DFT results

| compound | system | method | CQ(¹¹B) [MHz] | spin density integrated over the atom's Voronoi cell [electrons] |
|---|---|---|---|---|
| h-BN | carbon–carbon defect pair (C_{B}–C_{N}), at the measured lattice, charge +1, spin 1/2, about C2v symmetry, nucleus: B with 2 N at 1.43 Å and 1 C at 1.54 Å, 1.54 Å from the atom with the most spin, mean of 2 alike | r²SCAN on HSE06 geometries | 4.03 | 0.006 |